First-principles data

Crystal, Space group, System, Method, Remark, Mean density of states in a window of roughly ±0.2 eV centred on EF [states/eV per atom]
FeNiB₂ (010) surface, P2₁/m, d_slab = 9.0 Å, WC, doubtful, 0.446